Simulation summary

compound	theory	remark	reaction enthalpy at 298 K [kJ/mol]
the gas-phase reaction RuO3 → RuO + O2	RPBE//PBE0-D3(BJ)	not checked against measurements; spin-orbit coupling is treated only roughly	479.2